DFT results

PET-MAD-S 1.6+D3(BJ) (machine-learned potential) run on In4AlAsBi4 in R3m finished: lowest zone-center optical phonon frequency (negative if imaginary) = 22.49 1/cm, lattice thermal conductivity at 300 K, averaged over x, y and z = 5.907 W/m-K, κ_lat ⊥ c at 300 K = 6.431 W/m-K, c-axis phonon thermal conductivity κph at T = 300 K = 4.858 W/m-K, directionally averaged lattice thermal conductivity at 300 K without isotope scattering = 5.909 W/m-K